- amorphous oxide of Ga and Zn in the atomic ratio 1:2, Zn atom (bonded to 3 O; to 4 O without the defect; 2.05 Å from the defect) at an O vacancy with one H 2.6 Å away (charge -1; as H on metal; the missing O was bonded to 4 Zn; the metals nearest to the vacant site are Zn at 1.5 Å, Zn at 1.6 Å, Zn at 1.8 Å, Zn at 2.1 Å and Zn at 3.5 Å): LAK on r2SCAN geometries (remark: such values missed their lab check; a learned potential made the glass; metals trap two of the electrons, and in HSE06 such forms are almost never as stable as charge +1) nuclear quadrupole coupling constant C_Q of ⁶⁷Zn 34.3 MHz
- amorphous In-Ga-Zn-O (In:Ga:Zn = 2:1:3), Zn atom (bonded to 4 O; 2.33 Å from the defect) at interstitial H (charge -1; as a hydroxyl; nearest metals Zn at 2.1 Å, Zn at 2.3 Å, Zn at 2.4 Å, In at 2.5 Å and In at 2.7 Å): LAK on r2SCAN geometries (remark: such values missed their lab check; a learned potential made the glass; the structure isn't a minimum in HSE06; metals trap two of the electrons, and in HSE06 such forms are almost never as stable as charge +1; includes a lasting rearrangement of the glass) nuclear quadrupole coupling constant C_Q of ⁶⁷Zn 28.5 MHz
- melt-quenched amorphous InGaZnO4 (quench rate 270 K/ps), Zn atom (bonded to 4 O; 3.82 Å from the defect) at two interstitial H from a split H2 (charge 0; as one H on metal and a hydroxyl; the metals nearest to either H are Zn at 1.7 Å, In at 2.1 Å, Zn at 2.5 Å, Zn at 2.5 Å and In at 2.7 Å): LAK on r2SCAN geometries (remark: such values missed their lab check; a learned potential made the glass) nuclear quadrupole coupling constant C_Q of ⁶⁷Zn 23.4 MHz
- amorphous oxide of In and Zn in the atomic ratio 1:2, Zn atom (bonded to 4 O; 3.81 Å from the defect) at an O vacancy (charge 0; the missing O was bonded to 1 In and 3 Zn; nearest metals Zn at 1.6 Å, In at 1.6 Å, Zn at 2.2 Å, Zn at 2.8 Å and In at 3.3 Å): HSE06 on r2SCAN geometries (remark: such values missed their lab check; a learned potential made the glass; it may ionize in a larger cell) nuclear quadrupole coupling constant C_Q of ⁶⁷Zn -10.8 MHz
- amorphous oxide of Ga and Zn in the atomic ratio 1:1, Zn atom (bonded to 5 O; 3.97 Å from the defect) at interstitial H (charge +1; as a hydroxyl; nearest metals Ga at 2.4 Å, Zn at 2.6 Å, Zn at 2.6 Å, Ga at 2.6 Å and Zn at 2.7 Å): LAK on r2SCAN geometries (remark: such values missed their lab check; a learned potential made the glass) nuclear quadrupole coupling constant C_Q of ⁶⁷Zn 20.5 MHz
- amorphous oxide of In and Zn in the atomic ratio 1:5, Zn atom (bonded to 4 O at 1.91 to 2.03 Å) (the 2nd highest in coupling of 3 such), undefected host, quenched structure no. 4: r2SCAN meta-GGA (remark: such values missed their lab check; a learned potential made the glass) nuclear quadrupole coupling constant C_Q of ⁶⁷Zn -17.7 MHz, asymmetry parameter η of the electric field gradient tensor 0.23
- amorphous oxide of Ga and Zn in the atomic ratio 1:5, Zn atom (bonded to 4 O; 3.33 Å from the defect) at an O vacancy holding two H (charge +2; as one H on metal and a hydroxyl; the missing O was bonded to 2 Ga and 1 Zn; nearest metals Ga at 1.7 Å, Zn at 2.0 Å, Ga at 2.9 Å, Zn at 3.0 Å and Ga at 3.3 Å): r2SCAN meta-GGA (remark: such values missed their lab check; a learned potential made the glass; the sign means little, as η is near 1) nuclear quadrupole coupling constant C_Q of ⁶⁷Zn -18.9 MHz, asymmetry parameter η of the electric field gradient tensor 0.94
- amorphous In-Ga-Zn-O (In:Ga:Zn = 1:1:2), Zn atom (bonded to 4 O; 2.52 Å from the defect) at interstitial H (charge -1; as a hydroxyl; nearest metals Zn at 2.4 Å, Zn at 2.4 Å, Zn at 2.5 Å, Zn at 2.8 Å and In at 2.9 Å): r2SCAN meta-GGA (remark: such values missed their lab check; a learned potential made the glass; it may ionize in a larger cell; metals trap two of the electrons, and in HSE06 such forms are almost never as stable as charge +1; includes a lasting rearrangement of the glass; the sign means little, as η is near 1) nuclear quadrupole coupling constant C_Q of ⁶⁷Zn -17.8 MHz, asymmetry parameter η of the electric field gradient tensor 0.91
- amorphous In-Zn oxide (In:Zn = 1:3), Zn atom (bonded to 4 O; 2.95 Å from the defect) at interstitial H (charge -1; as a hydroxyl; nearest metals In at 2.6 Å, Zn at 2.7 Å, In at 2.7 Å, Zn at 2.9 Å and Zn at 2.9 Å): LAK on r2SCAN geometries (remark: such values missed their lab check; a learned potential made the glass; it may ionize in a larger cell; metals trap two of the electrons, and in HSE06 such forms are almost never as stable as charge +1; includes a lasting rearrangement of the glass) nuclear quadrupole coupling constant C_Q of ⁶⁷Zn -21.8 MHz
- amorphous oxide of Ga and Zn in the atomic ratio 2:1, Zn atom (bonded to 4 O and 1 H; to 4 O without the defect; 2.19 Å from the defect) at an O vacancy with one H 2.3 Å away (charge -1; as H on metal; the missing O was bonded to 2 Ga and 1 Zn; the metals nearest to the vacant site are Zn at 1.2 Å, Ga at 1.7 Å, Ga at 2.5 Å, Ga at 3.0 Å and Ga at 3.1 Å): LAK on r2SCAN geometries (remark: such values missed their lab check; a learned potential made the glass; metals trap two of the electrons) nuclear quadrupole coupling constant C_Q of ⁶⁷Zn -19.5 MHz
- amorphous In-Ga-Zn oxide (In:Ga:Zn = 1:3:6), Zn atom (neighbours O at 1.86, 1.95 and 2.05 Å; H at 1.67 Å; nearest metal Zn at 2.72 Å; 1.67 Å from the defect) at interstitial H (charge -1; as H on metal; nearest metals Zn at 1.7 Å, Ga at 1.9 Å, Zn at 2.1 Å, Ga at 2.4 Å and Zn at 2.9 Å): LAK on r2SCAN geometries (remark: such values missed their lab check; a learned potential made the glass; usually not the lowest form at this charge) nuclear quadrupole coupling constant C_Q of ⁶⁷Zn -24.4 MHz, asymmetry parameter η of the electric field gradient tensor 0.26